DFT (PBEsol) run on Ti2SiN (space group P6_3/mmc, No. 194), compare: mixture finished: GGA-PBEsol atomic volume = 12.01 A^3/atom, PBEsol formation energy = -1.368 eV atom⁻¹